Simulation summary

Within r2SCAN, a neutral vacancy on the Ca sublattice (next to 4 Au and 3 Ga) in Ca4AuGa3 (No. 25) (32-atom simulation cell) is found to have a density of electronic states g(E) within roughly 0.4 eV on either side of the Fermi level of 0.524 states/eV per atom.
Y3Pt2Zn9 (No. 12) was studied in r2SCAN+SOC, where its density of electronic states g(E) within roughly 0.4 eV on either side of the Fermi level equals 0.434 states/eV per atom.
An In dopant on an Al site in Sc3CoAl3Sn2 (No. 157) (1 in every 9 substituted) was studied in r2SCAN+SOC, where its density of electronic states g(E) within roughly 0.4 eV on either side of the Fermi level equals 0.422 states/eV per atom.
Within LDA, a Hf dopant on a Sc site in NiAs-type ScTe (1 in every 24 substituted) is found to have a density of electronic states g(E) within roughly 0.4 eV on either side of the Fermi level of 0.847 states/eV per atom.
Within PBEsol, Mg3Sc5MnSi6 (No. 12) (well-separated dopants) is found to have a density of electronic states g(E) within roughly 0.4 eV on either side of the Fermi level of 0.483 states/eV per atom, a spin polarisation of the electronic states near the Fermi level of 0.47 %, a net spin magnetization integrated over the cell of 6.479 μ_B, a largest atomic spin magnetic moment of 3.280 μ_B and an energy of the pair relative to the two isolated defects of -0.155 eV.
Within r2SCAN+SOC, a neutral La vacancy in LaAg3Zn2 (P6/mmm) (36-atom cell) is found to have a density of electronic states g(E) within roughly 0.4 eV on either side of the Fermi level of 0.511 states/eV per atom.
Sc2TaB2 (No. 15) was studied in PBEsol, where its density of electronic states g(E) within roughly 0.4 eV on either side of the Fermi level equals 0.759 states/eV per atom, its isotropic shear modulus μ (Hill approximation) equals 54.83 GPa, its VRH Young's modulus equals 140.4 GPa, its max. Γ phonon freq. (computed cell) equals 616.3 cm^-1, its isotropic Poisson ratio (VRH) equals 0.280 and its vL (polycrystal) equals 5.406 km s⁻¹.
Ta substituting for Sc (8-fold site) in Sc5Si3 (P63/mcm) (1 in 30) was studied in optB88-vdW, where its density of electronic states g(E) within roughly 0.4 eV on either side of the Fermi level equals 0.722 states/eV per atom.
Within HISS, TaZrS4 (No. 10) is found to have a density of electronic states g(E) within roughly 0.4 eV on either side of the Fermi level of 0.291 states/eV per atom.
A Hg dopant on a Zn site (site 1 of 3) in Sr2PdAg3Zn4 (No. 115) (with 25% mercury) was studied in HSE06, where its density of electronic states g(E) within roughly 0.4 eV on either side of the Fermi level equals 0.407 states/eV per atom.
A neutral Ti antisite on the Rh site in Ti4Rh3 (No. 148) (28-atom simulation cell) was studied in PBEsol, where its density of electronic states g(E) within roughly 0.4 eV on either side of the Fermi level equals 1.002 states/eV per atom.
A neutral Zr vacancy (15-fold site) in Zr5GaSn2 (C2/c) (32-atom cell) was studied in r2SCAN+SOC, where its density of electronic states g(E) within roughly 0.4 eV on either side of the Fermi level equals 0.851 states/eV per atom.